CdZrN2 in P3m1 / rSCAN / hole mass (harmonic mean over directions) 0.435 m_e
CuCN in P6mm, +2.4% biaxial strain in the (11-20) plane / SCAN+rVV10 / hole mass (harmonic mean over directions) 2.136 m_e / energy relative to the unstrained cell 17.44 meV/atom / mean in-plane stress, positive in tension 7.951 GPa
Lu2ScAlO6 in C2/m, monoclinic, uniaxially strained by +3% along [010] / N12 / hole mass (harmonic mean over directions) 1.357 m_e
ordered Ga0.6Al0.4P0.8Sb0.2 in Imm2, orthorhombic, under biaxial strain of +1.5% in the (001) plane / OFR2 (remark: doubtful) / hole mass (harmonic mean over directions) 0.255 m_e